r2SCAN+rVV10//rev-vdW-DF2 gives surface decomposition of CH₃NH₂* to CH₃NH* + H* on the Si termination of tetragonal-phase MoSi₂(112) (remark: not checked against measurements) a reaction energy E_rxn, non-interacting separate adsorbates of -0.49 eV. r²SCAN gives an O atom (bonded to 2 In and 2 Zn; 3.18 Å from the defect) at interstitial H (charge +1; as a hydroxyl; nearest metals Ga at 2.3 Å, Zn at 2.6 Å, Zn at 2.8 Å, Ga at 3.3 Å and In at 3.5 Å) in low-density a-InGaZnO₄ (ρ = 5.24 g/cm³) (remark: such values missed their lab check; a learned potential made the glass) an oxygen-17 quadrupolar coupling C_Q of -1.31 MHz and an EFG tensor asymmetry of 0.65. r2SCAN+rVV10 gives RuCp2 adsorbed on chlorinated monoclinic HfO2(-111), with 2.3 terminal Cl and 6.9 bridging Cl per nm² (coverage 0.76 × 10¹⁴ cm⁻², molecular state) a nearest nonbonded approach of adsorbate C to surface Cl of 3.33 angstrom. transition-state theory on ωB97M-V//r2SCAN+rVV10 gives the reaction C2H3O2* + H* → AcOH at a full inhibitor layer of acetic acid (bound by AcOH + OH* → C2H3O2* + H2O; 3.4 per nm²) on amorphous WO₃ with an OH density of 4.1 nm⁻², as a model of native W oxide (slab cell with a surface area of 1.46 nm²) (remark: r2SCAN+rVV10 missed its lab check on layers' densities and losses; one patch of a glass that a learned potential made) an activation energy from the local Arrhenius slope for gaseous product desorption at 250 °C of 0.83 eV and a log10 of the desorption rate constant of the gaseous product in s⁻¹ at 250 °C of 10.3. LAK on r2SCAN geometries gives a Ga atom (neighbours O at 1.77, 1.83 and 1.83 Å; H at 1.73 Å; nearest metal Zn at 2.73 Å; 1.73 Å from the defect) at an O vacancy holding two H (charge +1; as two H on metals; the missing O was bonded to 2 Ga and 1 Zn; nearest metals Zn at 1.8 Å, Ga at 1.9 Å, Ga at 2.2 Å, Ga at 3.0 Å and Ga at 3.3 Å) in amorphous gallium zinc oxide with an atomic Ga:Zn ratio of 2:1 (remark: a learned potential made the glass; the structure isn't a minimum in HSE06; the isotropic part lacks core polarization; this form is never the stable one in HSE06) a Ga-69 isotropic HFCC of -69.9 MHz, a smallest-magnitude ⁶⁹Ga A-tensor principal value of -22.8 MHz, an intermediate-magnitude ⁶⁹Ga A-tensor principal component of -91.1 MHz and a largest-magnitude ⁶⁹Ga A-tensor principal component of -95.7 MHz. ωB97X-D3(BJ) gives gaseous IrO2Cl2⁻ (singlet, anion of: dichlorodioxoiridium) a Hirshfeld charge of the iridium atom of 0.35 e, a q_Hirshfeld per O atom of -0.29 e and a q_Hirshfeld per Cl atom of -0.38 e. HSE06-D3//r2SCAN+rVV10 gives H₂O on OCH₃-functionalized α-cristobalite SiO₂(101) (4.9 OCH₃ per nm²) (coverage 0.61 × 10¹⁴ cm⁻², molecular state) (remark: not checked against measurements; at best metastable, as a reacted form is lower in r2SCAN+rVV10) an Ead (negative values indicate attraction to the surface) of -0.40 eV. PBE0-D3(BJ)/SMD//B3LYP-D4 predicts that aqueous-phase scission of the aluminum–antimony bond in Al(OH)₂(H₂O)-SbH₂ (a molecular model for AlSb) by the OH⁻ ion (3 additional explicit water molecules, 1 M etchant, hydrolysis) (remark: this method missed its lab check; includes the metal's uptake of water; the metal may hold too few waters) has a free energy of the pre-reaction complex with respect to the isolated reactants at 25 °C of -65.2 kJ/mol, a Gibbs energy of the first transition state relative to the separated reactants (Al-Sb breaks, 25 °C) of -55.8 kJ/mol, a Gibbs energy of the intermediate relative to the separated reactants (with the bond broken and no new group other than water on the metal, 25 °C) of -70.2 kJ/mol, a Gibbs free energy of the second transition state (H transfer) relative to the separated reactants at 25 °C of -62.9 kJ/mol and a relative Gibbs energy of the post-reaction complex (25 °C, separated reactants as zero) of -119.7 kJ/mol.